Simulation summary

formula; symmetry; case; theory; remark; result
HF/hydroxylated m-HfO₂(001), θ(HF) = 3.8 nm⁻², bridging OH before adsorption 7.6 nm⁻²; -; 1.05 nm² supercell; r²SCAN+rVV10; -; n_bb,broken per simulation cell 0.0
N₂H₄/Ge(100)-p(2×2), clean surface with buckled dimers; -; molecular adsorption, coverage 0.78 nm⁻²; RPBE-D3//r²SCAN+rVV10; the same calculation in r2SCAN+rVV10 missed its lab check; energy of adsorption, negative when adsorption is favorable -1.07 eV
SiF₄/Ir(211) adsorption system; -; -; optB88-vdW//rev-vdW-DF2; the same calculation in rev-vdW-DF2 missed its lab check; "E_ad (negative = bound) -0.33 eV; formation energy (gas-phase references: HF, SiH₄, H₂) -5.69 eV"
2H-molybdenum(IV) sulfide; P6₃/mmc; defect pair of the hydrogen interstitial and substitutional fluorine on the sulfur site (Hᵢ–F_{S}), 2H polytype, at the measured lattice, charge 0, atom: S with 3 Mo at 2.39 to 2.41 Å, 3.7 Å from the defect; r2SCAN meta-GGA; -; "net Bader charge on S in the ground state -0.64 e; S Bader charge variation ΔQ with respect to the perfect lattice -0.01 e"
Si(001)-2x1:H; -; "reaction BH3(g) + H* → BH2* + H2(g) (exchange with a surface group; the two bonds swap partners) at a surface Si atom, 2.36 nm² supercell"; HSE06-D3(BJ)//r²SCAN+rVV10; "not checked against measurements; other bonds change too"; reaction energy with both reactants and products at infinite separation -0.16 eV
InGaZnO₄ in the amorphous state; -; "O atom (bonded to 1 In and 2 Ga; 2.76 Å from the defect) at an O vacancy holding one H (charge +1; as H on metal; the missing O was bonded to 1 In, 1 Ga and 2 Zn; nearest metals Ga at 1.9 Å, Zn at 2.3 Å, Zn at 2.4 Å, In at 2.5 Å and Zn at 3.2 Å)"; LAK on r²SCAN geometries; "such values missed their lab check; a learned potential made the glass"; ¹⁷O QCC (C_Q) 5.75 MHz
ZnO (wurtzite), Mg content 25% of all cation sites, adjacent basal planes filled in turn by Mg; -; σ = 0, Zn₃₆Mg₁₂O₄₈ supercell; r²SCAN+rVV10; not checked against measurements; "a lattice parameter 3.239 Å; c lattice parameter 5.158 Å"
the gas-phase dissociative ionization e⁻ + MgH(iPr) → Mg(iPr) + H⁺ + 2 e⁻; -; -; r²SCAN-D4//ωB97X-D3(BJ); not checked against measurements; thermochemical threshold E_th(0 K) 16.35 eV
the reactant complex of the gas-phase oxidative addition Ir(acac) + HCl → IrH(acac)Cl; -; "singlet; acac: acetylacetonate"; PW6B95-D3(BJ)//ωB97X-D3(BJ); not checked against measurements; enthalpy at 298 K with respect to the infinitely separated reactants -86.3 kJ mol⁻¹
GaAs; F-43m; in shear on (001) along [110], other stresses relaxed; RPBE; -; "τ_true at shear strain γ = 1.4% 0.68 GPa; τ_true at shear strain γ = 3.5% 1.70 GPa; τ_true at shear strain γ = 7% 3.34 GPa; τ_true at shear strain γ = 10.5% 4.86 GPa; τ_true at shear strain γ = 14% 6.20 GPa; τ_true at shear strain γ = 17.5% 7.26 GPa"
amorphous indium zinc oxide with an atomic In:Zn ratio of 1:1; -; O atom (bonded to 3 In at 2.11 to 2.22 Å), defect-free quenched configuration #4; r²SCAN with semicore states; "such values missed their lab check; a learned potential made the glass"; ¹⁷O QCC (C_Q) 3.05 MHz
barium difluoride (BaF₂); Fm3̄m; decohesion between adjacent (110) planes, fluorite phase, cleavage across a 2.19 Å interlayer gap, exposing barium and fluorine on each face; r2SCAN meta-GGA; on a k-mesh that may miss the band edges; "calculated energy gap E_g with the separation across the cleavage plane rigidly increased by 1.05 Å 6.63 eV; calculated energy gap E_g with the separation across the cleavage plane rigidly increased by 1.4 Å 6.38 eV; calculated energy gap E_g with the separation across the cleavage plane rigidly increased by 1.9 Å 6.08 eV; calculated energy gap E_g with the separation across the cleavage plane rigidly increased by 2.6 Å 5.84 eV; calculated energy gap E_g with the separation across the cleavage plane rigidly increased by 3.6 Å 5.74 eV"
dissociation of gaseous Si(SiH₃)Cl₃ into SiCl₃ and SiH₃; -; -; ωB97M-V//ωB97X-D3(BJ); not checked against measurements; bond cleavage energy at 0 K 3.36 eV
amorphous In-Ga-Zn-O (In:Ga:Zn = 1:1:4); -; "O atom (bonded to 1 In and 3 Zn; 3.39 Å from the defect) at an O vacancy holding one H (charge -1; as H on metal; the missing O was bonded to 1 Ga and 2 Zn; nearest metals Zn at 1.6 Å, Zn at 1.7 Å, Zn at 2.1 Å, Zn at 2.2 Å and Zn at 3.3 Å)"; r2SCAN meta-GGA; "not checked against measurements; a learned potential made the glass; it may ionize in a larger cell; metals trap two of the electrons, and in HSE06 such forms are almost never as stable as charge +1; includes a lasting rearrangement of the glass; without the cell's charged background, about 0.2 eV higher per unit of positive charge; with the core hole its sign may differ"; "O 1s binding energy shift without final-state effects, relative to the O average in the defect-free film -0.02 eV; initial-state oxygen 1s core-electron binding energy minus that of the same atom without the defect -0.13 eV"
the gas-phase reaction TaCl(OiPr)4 → Ta(OiPr)4 + Cl; -; -; ωB97M(2)//PBE0-D3(BJ); -; bond-breaking enthalpy at 298 K 465.4 kJ mol⁻¹
hydrogen-passivated silicon (001) 2×1 surface with one buried C atom just under the reaction site; -; reaction SiCl2(g) + H* → SiHCl2* (insertion in a surface bond) at a surface Si atom, 2.36 nm² supercell; transition-state theory on r²SCAN+rVV10; not checked against measurements; "log10(rate/s⁻¹) per free site from the gas at 1 Torr, 400 °C 1.9; log10(rate/s⁻¹) per free site from the gas at 1 Torr, 600 °C 1.8; log10(rate/s⁻¹) per free site from the gas at 1 Torr, 800 °C 1.8; log10(rate/s⁻¹) per free site from the gas at 1 Torr, 1000 °C 1.8; log10(k/s⁻¹) from the adsorbed state at 400 °C 9.3; log10(k/s⁻¹) from the adsorbed state at 600 °C 10.0"
gaseous GeF(NH2); -; name: amidofluorogermanium; binary-encounter-Bethe (BEB) theory on Hartree-Fock orbitals with an ωB97M-V threshold; not checked against measurements; "maximum total ionisation cross section by electron impact 6.44 Å²; electron energy at the ionization cross section maximum 81 eV"
aqueous Sn(OH)₃-OSn(OH)₃ + HF reaction (Sn–O cleavage, SnO₂ cluster model); -; no further explicit waters, etchant at 1 mol/L, a path on which the metal first binds the new group; PBE0-D3(BJ)/SMD//B3LYP-D4; "this method missed its lab check; includes the metal's uptake of water; the metal may hold too few waters; forms with a further bridge, which can be much lower, were left out"; "ΔG_RC relative to isolated reactants (T = 25 °C) -5.3 kJ mol⁻¹; Gibbs energy change at 25 °C from the separated reactants to the first intermediate (bond uncleaved, metal bearing a new group other than water) -48.5 kJ mol⁻¹; Gibbs free energy change from the isolated reactants to the second transition state (hydrogen transfer) at 25 °C 11.3 kJ mol⁻¹; G_rel of intermediate 2 after coordination of a new non-water ligand to the metal and before bond cleavage (25 °C, reference: separated reactants) -44.1 kJ mol⁻¹; TS3 free energy vs. free reactants (Sn-O bond rupture, 25 °C) -3.6 kJ mol⁻¹; ΔG of the product complex vs. separated reactants (25 °C) -11.2 kJ mol⁻¹"
intermetallic Y₂Ni₂Sn; Immm; r²SCAN geometry, a < b < c setting; r²SCAN+SOC + Boltzmann transport with a constant mean free path; the same calculation in r2SCAN missed its lab check; "apparent charge-carrier density from the modulus of the mean Hall constant at 295 K 3.59 ×10²² cm⁻³; μ_H/λ at 295 K (mean free path λ in nm) 1.08 cm²/Vs"
dehydrated a-SiO₂ (strained, exposed Si sites, 1.4 free OH nm⁻²); -; "Si atom (in C8H11O2Si; bonded to 2 O and C, and to O of the surface) of reacted SiPh(OMe)3 (split into C8H11O2Si (on O) and CH3O (on Si)), at a coverage of 0.69/nm²"; r²SCAN+rVV10; "one small patch, and a learned potential made the glass; the surface is metastable, as it has a lower form; other products may be lower"; "smallest bonded Si–O distance 1.62 Å; longest Si–O bond length 1.63 Å; d(Si–C) 1.85 Å; bond length between adsorbate Si and surface O 1.63 Å; z coordinate relative to the highest non-hydrogen atom of the slab without adsorbate 1.6 Å"
[La(HO₂)(OH)(H₂O)₆]⁺ in aqueous solution; -; "distorted capped square antiprismatic, singlet, ligand bound by 1 O and 1 OH, protonated at coordinated O; ligand, in any protonation state: peroxide"; ωB97M-V/SMD//B3LYP-D4 with no outer waters; -; "HOMO level -9.450 eV; ε_LUMO (orbital may be diffuse) 0.375 eV; continuum solvation energy -437.8 kJ mol⁻¹; molecular dipole moment referenced to the center of mass 10.79 D"
intermediate in the aqueous oxidation of the Si-Si bond of Si(OH)F-Si on an edge of a ten-atom cage cut from silicon and capped with H, as on a (100) face (a cluster model of silicon) by H2O2; -; "3 further explicit waters, etchant at 1 mol/L, multistep oxidation; at this point: adduct"; ωB97M-V/SMD//B3LYP-D4; -; "WBI(Si–Si_leaving) 0.87; q_IAO(central Si) 1.17 e; IAO charge on the leaving Si -0.04 e"
gas-phase reaction Ru(cyclo[CHCHCHCHN])(EtCp) + Si(NH2)4 → Ru(NHSi(NH2)3)(EtCp) + cyclo[CHCHCHCHNH]; -; "second reactant: a molecular model of an amino group; surface modeled: silicon nitride"; ωB97M-V//ωB97X-D3(BJ); "not checked against measurements; the saddle lies below the separated products; another of the model's groups binds in the highest saddle, which may lie too low"; enthalpy of activation at 298 K (singlet pathway, from separated reactants) 92.3 kJ mol⁻¹
monoclinic zirconium oxide; P2₁/c; defect pair of the hydrogen interstitial and the hydrogen interstitial (Hᵢ–Hᵢ), charge 0, C1 symmetry, local vibrational mode: the highest of 4, mainly a stretch of H-H; r2SCAN meta-GGA; -; "mode kinetic energy fraction on one of the two defect H atoms 0.51; fraction of the mode's kinetic energy on the other of the two defect H atoms 0.49"
interstitial H in amorphous In-Ga-Zn-O with an In:Ga:Zn atomic ratio of 1:3:6; -; model 1 (154 atoms/cell), Fermi level at E_C, reservoir ½H₂; DD-PBE0; "a learned potential made the glass; not checked against measurements"; "ΔE_f of the most stable configuration among the sites, q = +1 -0.46 eV; formation energy at the most stable site in charge state -1 (hydride only at charge -1) -0.64 eV; formation energy of the charge -1 defect at its most stable site as an OH group with two electrons trapped alongside -0.90 eV"
thermal ALD of MoSi2 on Si-terminated tetragonal MoSi2(112) from Mo(N(CH3)2)4, then SiH4; -; doses: 10 Pa for 2 s then 100 Pa for 10 s, with 5 s purges; a mean-field microkinetic model on rev-vdW-DF2 (worse than guessing on published processes); "this model missed its lab check; growth from the precursor alone may be false; the model has no sink for the precursor's carbon, so any that stays limits growth; unlimited, CVD-like growth from an endless supply of gas, off the film's composition, with solid Mo2C favoured"; "net Mo gain per ALD cycle at a substrate temperature of 300 °C 150 atoms/nm²; net Si gain per ALD cycle at a substrate temperature of 300 °C 53 atoms/nm²; net Mo gain per ALD cycle at a substrate temperature of 400 °C 2700 atoms/nm²; net Si gain per ALD cycle at a substrate temperature of 400 °C 330 atoms/nm²"
gaseous Ru(CO)2(N2); -; name: dicarbonyl(dinitrogen)ruthenium; binary-encounter-Bethe (BEB) theory on Hartree-Fock orbitals with an ωB97M-V threshold; "not checked against measurements; Hartree-Fock's electronic state may differ from DFT's"; "electron-impact total ionization cross section (TICS) at 8 eV 0.150 Å²; electron-impact total ionization cross section (TICS) at 10 eV 0.662 Å²; electron-impact total ionization cross section (TICS) at 12 eV 1.53 Å²; electron-impact total ionization cross section (TICS) at 15 eV 2.74 Å²; electron-impact total ionization cross section (TICS) at 20 eV 4.87 Å²; electron-impact total ionization cross section (TICS) at 30 eV 8.92 Å²"
bare W(110); -; reaction Ti(NMe2)4 → Ti(NMe2)3* + NMe2* (dissociative adsorption), 1.13 nm² cell; r²SCAN+rVV10; -; "TS bond length of the Ti–N bond that is cleaved 2.44 Å; lower bound on the magnitude of the imaginary frequency at the transition state 123 1/cm"
bare TiN(100) slab; -; "reaction [C4H9S]* + W(CO)6 → [C4H9S]W(CO)5* + CO at a full inhibitor layer of butanethiol (bound by BuSH → C4H9S* + ½ H2; 5.6 per nm²), less one molecule per cell,, surface cell area 1.78 nm²"; r²SCAN+rVV10; "an unconfirmed saddle; the reference layer relaxed to a lower form"; "q_Bader of the reacting S atom at the transition state -0.51 e; q_Bader of the reacting W atom at the transition state 1.67 e; q_Bader of the reacting C atom at the transition state 1.06 e"
a shorted capacitor of wurtzite ZnO (0001) between N-ended TaN(111) electrodes; -; 8 cation planes thick, rock-salt TaN strained to fit the film, abrupt single-domain model; r²SCAN+rVV10; "the same calculation in HSE06 missed its lab check; an electrode reconstructed; sensitive to the k-mesh; carriers spilled into the film in r2SCAN+rVV10, so barriers and fields reflect a pinned band edge, not the interface"; "Φ_n (P pointing away from the interface) -0.94 eV; electron barrier Φ_e at the interface with positive bound polarization charge -0.23 eV; p-type Schottky barrier with polarisation pointing away from the interface 2.13 eV; Φ_p (P pointing toward the interface) 1.42 eV"
Ru(0001) with adsorbed RuO₄ and no other surface species or termination layer; -; molecular adsorption, coverage 0.99 nm⁻²; r²SCAN+rVV10; "this method missed its lab check; partly dissociated, with a bond stretched by over 18%; at best metastable, as a reacted form is lower in r2SCAN+rVV10"; energy of adsorption, negative when adsorption is favorable -5.27 eV
F⁻ formation from gas-phase WF⁻ by W atom loss; -; -; ωB97M-V//ωB97X-D3(BJ); "not checked against measurements; a ground state's spin is unsure"; 0 K dissociation energy 3.48 eV